Formula  Space group  Functional  Result
PbRuCl6  C2/m  r2SCAN+rVV10  absolute local spin moment on Ru including SOC 1.21 Bohr magnetons
Na2TlAg3Cl6  C2/m  r2SCAN+rVV10  density of states effective mass for electrons 2.0 m_0; conduction band effective density of states N_c at 300 K 7e+19 cm^-3; CB1–CB2 separation 0.49 eV; hole mass 0.67 m_0; density-of-states mass m_d* for holes 1.6 m_0; hole effective density of states (Nv) at 300 K 5.3e+19 cm^-3
Cu2Co(AsO4)2  P-1  r2SCAN+U  electron effective mass at 6° from the normal to the bc plane 4.5 m_0; electron effective mass along an axis tilted 9 degrees from [011] 18 m_0; electron effective mass along an axis tilted 18 degrees from [01−1] 35 m_0
Ti5MnCo6  Cmmm  r2SCAN  volume 13.1 A^3/atom
TiPdAs  P-62m  r2SCAN  V_zz at the Ti nucleus 1.91 ×10²¹ V/m²; asymmetry parameter η of the Ti EFG tensor 0.06; magnitude of the Ti quadrupole coupling constant 11.4 MHz; highest pure quadrupole resonance frequency of titanium 2.44 MHz
Ca2Mg3Pd  R-3m  r2SCAN  real part of the dielectric constant at a wavelength of 633 nm -13; ε_2 at 633 nm 6.3
ZnMnIn2Br6  P1  r2SCAN+U+rVV10  5p orbital population per In atom (occupied states) 0.8; 4p orbital population per Br atom (occupied states) 5.5; band center ε_4p − E_VBM of occupied Br states -2.13 eV
SrAgTe2S4  I-42m  r2SCAN  centroid of the occupied S 3p PDOS (E_F = 0) -3.07 eV
Ni2RhPdGe2  P4mm  r2SCAN  volume 13.2 A^3/atom
Ca2Pt4Ge3Si  P-4m2  r2SCAN  V_zz at the Ca nucleus 0.71 ×10²¹ V/m²; asymmetry parameter η of the Ca EFG tensor 0.25; magnitude of the Ca quadrupole coupling constant 0.704 MHz; highest pure quadrupole resonance frequency of calcium 0.150 MHz; V_zz at the Si nucleus -2.51 ×10²¹ V/m²; asymmetry parameter η of the Si EFG tensor 0.00
UTiO5  C2/c  r2SCAN  energy above hull (E_hull) 0.0 meV atom⁻¹; cohesion energy 6.77 eV/atom; calculated density 6.68 g/cm3; formation energy per atom including spin-orbit coupling -3.318 eV/atom
Sc3Ni11Si4  P63/mmc  r2SCAN  bulk modulus 177 GPa